Calculated properties

Crystal & Space group & Functional & Remark & Highest optical phonon frequency at Γ [cm-1] \\
\hline
MnGeSe$_{3}$ & P2$_{1}$/m & r²SCAN+rVV10 & without LO-TO splitting & 260 \\
PtGeTe & P213 & r2SCAN meta-GGA & without LO-TO splitting & 219 \\
Hf$_{2}$SrF$_{10}$ & C2/c & r2SCAN meta-GGA & without LO-TO splitting & 625 \\
Ba$_{3}$Sb$_{2}$O$_{8}$ & R-3m & r2SCAN meta-GGA & has imaginary modes; without LO-TO splitting & 773 \\
NbAgTeO$_{6}$ & P-31c & r2SCAN meta-GGA & has imaginary modes; without LO-TO splitting & 712 \\
SnZrNi$_{2}$O$_{6}$ & R3 & r²SCAN+U & without LO-TO splitting & 714 \\
CrLaSeO$_{6}$ & P-31c & r²SCAN+U & without LO-TO splitting & 733 \\
C12H10Cl2HgN2O4 & P-1 & r²SCAN+rVV10 & without LO-TO splitting & 3193 \\